Simulation summary

compound & symmetry & case & theory & remark & result \\
\hline
tetragonal lanthanum selenide La$_{10}$Se$_{19}$ & P4$_{2}$/n, tetragonal & Br$_\text{Se}$ defect, 2a position with (x, y, z) = (0.25, 0.25, 0.25) & DFT-HSE06 & - & transition level above valence band (+1/0) 1.04 eV; transition level below conduction band (+1/0) 0.01 eV \\
RbCdCl3 & Pnma & Cd vacancy, in the growth that favours it most & r2SCAN+rVV10 with HSE06 band edges & - & formation energy with Fermi level in mid gap 1.58 eV \\
corundum aluminum(III) oxide & - & diffusion of the Sc$_\text{Al}$-V$_\text{Al}$ complex, charge state -3 & DFT-HSE06 & this method missed its lab check & migration barrier (in all three dimensions) 2.50 eV \\
monoclinic Sr$_{2}$LaSbO$_{6}$ & P2$_{1}$/c, monoclinic & (10$\bar{1}$)-oriented surface, terminated by O over O and O, from the bulk band edges & DFT-HSE06 & - & ionization energy 6.37 eV \\
monoclinic InSbO$_{4}$ (indium antimonate) & P2$_{1}$/c, monoclinic & N$_\text{O}$ defect, Wyck. 4e, frac. coords [0.36, 0.71, 0.67] & r2SCAN with HSE06 band edges & further charges may be stable & transition level above valence band (0/-1) 2.31 eV; transition level below conduction band (0/-1) 0.42 eV \\
delafossite AgInO2 & R-3m & Ag migration by the interstitial mechanism, charge: 1, path: the easiest & r2SCAN on a learned potential's paths & - & migration barrier 0.02 eV \\
NiSb2F12 & P-1 & (001) surface, ending in F over F, F and Sb, from the bulk band edges & r2SCAN+U+rVV10 & - & electron affinity 5.91 eV \\
kyawthuite (bismuth antimonate) & C2/c, monoclinic & F$_\text{O}$ defect, 8f site at (0.1, 0.09, 0.96), most favorable growth conditions for the defect & r2SCAN with HSE06 band edges & - & formation energy with Fermi level at valence band top (charge +1) -2.30 eV; formation energy with Fermi level at valence band top (charge -1) 5.21 eV \\